{"formula": "P_Ni at the Σ3 (112)[1-10] STGB in CsCl-type NiAl", "case": "substituting for Ni 0.6 Å from the boundary plane, one solute atom per 0.80 nm²", "xc": "DFT-r2SCAN", "remark": "not checked against measurements", "impurity segregation energy with respect to a substitutional lattice site in bulk NiAl (negative if bound) [eV]": -0.80}